First-principles data

HSE06 on r2SCAN geometries run on amorphous InGaZnO₄ quenched at 3 K/ps, O atom (bonded to 1 Ga and 2 Zn; 3.03 Å from the defect) at an O vacancy holding one H (charge -1; as H on metal; the missing O was bonded to 2 In and 1 Ga; nearest metals Ga at 1.5 Å, In at 1.8 Å, In at 2.3 Å, Zn at 3.1 Å and Zn at 3.2 Å) (remark: such values missed their lab check; a learned potential made the glass; it may ionize in a larger cell; metals trap two of the electrons, and in HSE06 such forms are almost never as stable as charge +1) finished: NQCC C_Q for ¹⁷O = 5.51 MHz
DD-PBE0 on HSE06 geometries run on α-quartz O₂Si (P3₂21), Y(Si) defect, charge +1, spin 1, about C1 symmetry, nucleus: O with 2 Si at 1.61 Å, 2.6 Å from the atom with the most spin (remark: a lower, rearranged state exists) finished: ¹⁷O isotropic hyperfine coupling constant = -6.60 MHz, A_dip(¹⁷O) (A∥ = A_iso + 2A_dip) = -1.61 MHz, e²qQ/h for ¹⁷O = -5.50 MHz, spin density integrated over the atom's Voronoi cell = 0.016 electrons
optB88-vdW//rev-vdW-DF2 run on the reaction cyclo[CH2CH2CHCHCH]* → CpH* + H* on Ni(111) (remark: the same calculation in rev-vdW-DF2 missed its lab check) finished: activation energy from the adsorbed reactant = 0.42 eV
ωB97M-V/SMD//B3LYP-D4 run on wet-etch reaction in which aqueous HF₂⁻ breaks the Si-Si bond of silicon modeled as a SiHF₂-SiH₃ cluster, extra explicit waters: 3, etchant: 1 M, mechanism: associative (remark: this method missed its lab check; the change with temperature is unreliable) finished: ΔG‡(80 °C, largest rise from reactants or any earlier minimum) = 64.7 kJ/mol, log₁₀(k_TST/s⁻¹) per bond (80 °C, [etchant] = 1 M) = 3.3